Simulation summary

At the r2SCAN level, Y2PtAl6 intermetallic (P-3m1, trigonal) shows an imaginary dielectric function ε2 (interband only) at 3 eV of 15 and an imaginary dielectric function ε2 (interband only) at 5 eV of 8.5.